Simulation summary

With r2SCAN+rVV10, we obtain for Ge(110):H (one H atop each top-layer Ge atom) at an added H coverage of 1.5 per nm² (1.36 nm² cell) (remark: a rebuilt layer, which a real surface needn't reach; from a provisional projection) a ⟨ICOHP⟩ of H–Ge bonds, added H bound to 1 Ge of -6.07 eV and an avg. H-Ge bond order from ICOBI, added H on 1 Ge of 0.92.